First-principles data

Calculations on sodium stannate trihydrate (Na2Sn(OH)6) (R-3) with r2SCAN+rVV10 yield a density of 3.19 g/cc, a formation energy ΔEcp relative to the most competing phases of 9 meV atom⁻¹ and a cohesive energy (E_coh) of 3.91 eV per atom. When it is measured, the density is 3.03 g/cm³ (given as specific gravity).

Calculations on PtCu3 (Pm-3m) with DFT-PBE yield a density of 12.37 g/cc, a formation energy ΔEcp relative to the most competing phases of -26 meV atom⁻¹, a cohesive energy (E_coh) of 4.16 eV per atom and a density of states at the Fermi level of 0.44 per eV per atom.

With DFT-r2SCAN, we obtain for FeMoN2 (P63/mmc) a density of 7.69 g/cc, a formation energy ΔEcp relative to the most competing phases of -19 meV atom⁻¹, a cohesive energy (E_coh) of 5.37 eV per atom and a density of states at the Fermi level of 0.38 per eV per atom.

With DFT-PBE, we obtain for CeCu2Al7 (Amm2) a density of 4.35 g/cc, a formation energy ΔEcp relative to the most competing phases of 49 meV atom⁻¹, a cohesive energy (E_coh) of 3.78 eV per atom and a density of states at the Fermi level of 0.70 per eV per atom.

Calculations on trolleite (Al4(PO4)3(OH)3) with DFT-r2SCAN yield a density of 3.09 g/cc, a formation energy ΔEcp relative to the most competing phases of -2 meV atom⁻¹ and a cohesive energy (E_coh) of 5.56 eV per atom. Experiment gives it a density of 3.09 g/cm³ (trolleite, monoclinic).

With DFT-r2SCAN, we obtain for sodium lutetium tungstate (NaLuW2O8) (P2) a density of 7.73 g/cc, a formation energy ΔEcp relative to the most competing phases of 10 meV atom⁻¹ and a cohesive energy (E_coh) of 6.38 eV per atom.

Calculations on HgFeF6 (P-1) with DFT-r2SCAN yield a density of 5.51 g/cc, a formation energy ΔEcp relative to the most competing phases of -20 meV atom⁻¹ and a cohesive energy (E_coh) of 3.30 eV per atom.

Calculations on ThPaBi (I4/mmm) with r2SCAN+rVV10 yield a density of 12.62 g/cc, a cohesive energy (E_coh) of 5.64 eV per atom and a density of states at the Fermi level of 1.40 per eV per atom.

With DFT-PBE, we obtain for t-hafnium oxide a density of 10.22 g/cc and a cohesive energy (E_coh) of 7.63 eV per atom. Measurements on HfO2 (monoclinic, P21/c) find a cohesive energy of 7.6959 eV per atom (0 K). Measurements on HfO2 (phase not stated) find a density of 10.108 g/cm³ (X-ray diffraction).

With DFT-r2SCAN, we obtain for thallium(III) chloride (TlCl3) (R-3c) a density of 4.85 g/cc, a formation energy ΔEcp relative to the most competing phases of 54 meV atom⁻¹ and a cohesive energy (E_coh) of 2.32 eV per atom. As measured, TlCl3 (C2/m) has a density of 4.7 g/cm³ (298 K) and a cohesive energy of 2.23 eV per atom (heats of formation).

Calculations on Y2NiGe6 (Amm2) with DFT-r2SCAN yield a density of 6.49 g/cc, a formation energy ΔEcp relative to the most competing phases of 24 meV atom⁻¹, a cohesive energy (E_coh) of 4.56 eV per atom and a density of states at the Fermi level of 0.22 per eV per atom.

Calculations on Mn8PdAu (P4/mmm) with DFT-r2SCAN yield a density of 8.15 g/cc, a formation energy ΔEcp relative to the most competing phases of 18 meV atom⁻¹, a cohesive energy (E_coh) of 3.53 eV per atom and a density of states at the Fermi level of 0.48 per eV per atom.

Calculations on Ce2NiN3 (Immm) with DFT-r2SCAN yield a density of 7.99 g/cc, a formation energy ΔEcp relative to the most competing phases of -81 meV atom⁻¹, a cohesive energy (E_coh) of 5.81 eV per atom and a density of states at the Fermi level of 0.62 per eV per atom.

Calculations on MgCuGe (P4/nmm) with DFT-r2SCAN yield a density of 5.41 g/cc, a formation energy ΔEcp relative to the most competing phases of 4 meV atom⁻¹ and a density of states at the Fermi level of 0.28 per eV per atom.

With DFT-r2SCAN, we obtain for Ta4Ni2C (Fd-3m) a density of 14.47 g/cc, a formation energy ΔEcp relative to the most competing phases of -4 meV atom⁻¹, a cohesive energy (E_coh) of 7.43 eV per atom and a density of states at the Fermi level of 0.88 per eV per atom.

Calculations on NaCoGeO4 (P2/c) with DFT-r2SCAN yield a density of 4.72 g/cc, a formation energy ΔEcp relative to the most competing phases of 9 meV atom⁻¹ and a cohesive energy (E_coh) of 4.75 eV per atom.